| compound | symmetry | case | functional | remark | result |
|---|---|---|---|---|---|
| NaNiSe<sub>2</sub> | C2/c | - | PET-OMat-S (machine-learned potential) | doubtful: it relaxed to a cell whose proportions differ from the given one's by over 8% | volume 21.5 Å³ per atom |
| AgIn<sub>6</sub>Ni<sub>3</sub> | P3m1 | -1.2% isotropic strain within the (11-20) plane | DFT-PBEsol | - | density of states within about 0.2 eV of the Fermi level 0.256 states/eV per atom; mean in-plane stress, positive in tension -2.287 GPa |
| MgSSeZn | R3m | - | DFT-PBEsol | - | volume 22.5 Å³ per atom |
| GeSi | Imm2 | under uniaxial strain of +1.6% in the [100] direction, other dimensions fixed | GFN1-xTB (tight binding) | doubtful: the gap is so narrow that the bands may be inverted | mean electron mass 0.34 electron masses |
| Sn2GeSiO8 | Cmmm | +1.5% uniaxial strain along [010] | DFT-PBEsol | doubtful: the differences between the cells may be largely numerical noise or rounding | mean electron mass 0.22 electron masses |
| CsNb<sub>2</sub>O<sub>7</sub>Tl | P4/mmm | at 8 GPa | DFT-PBE | - | density of states within about 0.4 eV of the Fermi level 0.226 states/eV per atom |
| C<sub>4</sub>MoW<sub>3</sub> | Imm2 | [100] axis strained uniaxially by -0.75% | DFT-PBEsol | - | density of states within about 0.2 eV of the Fermi level 0.162 states/eV per atom; energy relative to the unstrained cell 1.296 meV/atom; uniaxial stress, positive in tension -4.565 GPa |
| NiSi<sub>4</sub>Ta<sub>3</sub> | Pm | -3% isotropic strain within the (001) plane | PET-OMAD-S (machine-learned potential) | - | volume 14.2 Å³ per atom |
| Ba2TiSnO6 | P4/mmm | -3% biaxial strain in the (110) plane | DFT-PBEsol | - | volume 12.9 Å³ per atom |
| Cu<sub>2</sub>In<sub>2</sub>NiPd | P-6m2 | - | PET-OMat-S (machine-learned potential) | - | volume 15.7 Å³ per atom |
| In<sub>4</sub>S<sub>3</sub>Te<sub>3</sub> | R3m | - | DFT (LDA) | - | volume 25.3 Å³ per atom |
| BaGeO<sub>8</sub>P<sub>2</sub> | C2/m | using the BaMoP<sub>2</sub>O<sub>8</sub> cell parameters | DFT-PBEsol | - | mean distance to the nearest neighbour 1.687 Å; mean distance from the Ge site to its 6 nearest neighbours 1.908 Å |
| PtSe2 | - | sheet | MS2 | - | ionization potential 5.89 eV |
| HfMoN<sub>2</sub> | P-6m2 | - | WC | - | lowest optical phonon at the zone centre (negative if imaginary) 113.0 cm⁻¹ |
| Mo<sub>3</sub>STe<sub>7</sub>W | Pm | +4.5% shear, axes [010] and [001] | r2SCAN+D3(BJ) | - | mean distance to the nearest neighbour 2.675 Å; shortest distance from W to its first shell of neighbours 2.575 Å; longest distance from W to its first shell of neighbours 2.956 Å |
| N<sub>4</sub>NbW<sub>2</sub>Zr | Pmm2 | (001) biaxial strain, ε<sub>∥</sub> = -1.5%, ε<sub>⊥</sub> = 0 | DFT-r2SCAN | - | calculated band gap 0.00 eV |
| Al<sub>4</sub>NSb<sub>3</sub> | Cmmm | - | DFT-PBEsol | doubtful: it relaxed to a cell whose proportions differ from the given one's by over 8% | volume 18.7 Å³ per atom |
| ilmenite-type GeO<sub>3</sub>Zn | R-3 | [1-100] axis strained uniaxially by +2% | PET-OMat-S (machine-learned potential) | - | volume 10.4 Å³ per atom |
| TiMn2 | P63/mmc | -2.4% biaxial strain in the (0001) plane | DFT-PBE | - | calculated band gap 0.00 eV |
| CuN<sub>2</sub>RbTi | P-4m2 | - | DFT (LDA) | doubtful: it includes the strain energy of another functional's geometry | energy of formation -0.77 eV per atom |
| GdScO3 | P3m1 | - | HSEsol | - | net moment 1.40 μB per atom |
| PbSe<sub>5</sub>Sn<sub>4</sub> | I4/mmm | -1.6% isotropic strain within the (001) plane | DFT-PBEsol | - | lattice constant a 4.159 Å; lattice constant c 29.98 Å; density 6.898 g/cm³; mean distance to the nearest neighbour 2.941 Å; shortest distance from Sn to its first shell of neighbours 2.941 Å; longest distance from Sn to its first shell of neighbours 3.011 Å |
| MoReS4 | R3m | - | revTPSS | - | density of states within about 0.2 eV of the Fermi level 0.626 states/eV per atom |
| SeTeZr | - | two-dimensional structure, in-plane uniaxial ε = -1.6%, ⊥ shortest lattice translation | DFT-PBEsol | doubtful | work function 4.98 eV |